Within r2SCAN+rVV10, MoIn15As16 [Fmm2] is found to have a density of 5.60 g/cm³, an energy above competing phases of 78 meV/atom, a cohesive energy of 3.24 eV/atom and a states at Fermi level of 0.10 per eV per atom.